Calculated properties

Calculations on Hg1 Na2 Sr2 in P4/nmm, #129 with r²SCAN, from the optical spectrum yield a plasma frequency ωp of the free electrons of 3.75 eV. Calculations on Ag2 As2 Ba1 in I4/mmm, #139 with r²SCAN, from the optical spectrum yield a plasma frequency ωp of the free electrons of 2.50 eV.